Computed values

VMn2NiP2 [Pmc21]; DFT (r2SCAN); d(log moment)/d(log volume): 2.14; K: 116 GPa
Fe12GaSi3 [R-3m]; DFT (r2SCAN); d(log moment)/d(log volume): 1.17; K: 163 GPa
Sc3ZrZn4 [P4/mmm]; DFT (r2SCAN); d(log moment)/d(log volume): 2.38; K: 88.7 GPa
Mn6Si2B [P-62m]; DFT (r2SCAN); d(log moment)/d(log volume): 0.86; K: 138 GPa
Sr2CaTaO6 [P21/c]; DFT (r2SCAN); d(log moment)/d(log volume): 0.22; K: 117 GPa
Mn6AlGe [Pm-3]; DFT (r2SCAN); d(log moment)/d(log volume): 0.92; K: 73.5 GPa
CeAl2Ge2 [P-3m1]; DFT (r2SCAN); d(log moment)/d(log volume): 0.40; K: 70.9 GPa
Zr2CoCuSn2 [P3m1]; DFT (r2SCAN); d(log moment)/d(log volume): 8.14; K: 114 GPa
Ca2FeTeO6 [P-1]; r2SCAN+U; d(log moment)/d(log volume): 0.04; K: 134 GPa
Fe4Co3Rh [P4/mmm]; DFT (r2SCAN); d(log moment)/d(log volume): 0.33; K: 203 GPa
Cu2CrTi3S8 [R-3m]; DFT (r2SCAN); d(log moment)/d(log volume): 2.87; K: 97.2 GPa
AgCr2S4 [C2/m]; DFT (r2SCAN); d(log moment)/d(log volume): 0.39; K: 59.7 GPa
V2NiGa [P4/mmm]; DFT (r2SCAN); d(log moment)/d(log volume): 3.83; K: 155 GPa
PdRhO4 [P21/c]; DFT (r2SCAN); d(log moment)/d(log volume): 0.27; K: 214 GPa
Y2Zn3 [Cmcm]; DFT (r2SCAN); d(log moment)/d(log volume): -0.44; K: 66.8 GPa
Fe2Co [Cmcm]; DFT (r2SCAN); d(log moment)/d(log volume): 0.40; K: 196 GPa